First-principles data

HSE06@PBE gives Cs5SeCl3 in No. 189 a computed band gap of 1.86 eV.
LAK predicts that Ba2SrZr3O9 in No. 123 has a computed smallest valence-to-conduction band gap at the same k-point of 4.168 eV.
PBEsol predicts that Hf2TiMoC4 in C2/m has a cell volume per atom of 11.1 Å^3/atom.
PBEsol gives TiTa in Pmm2 a heat of formation of 0.11 eV atom⁻¹.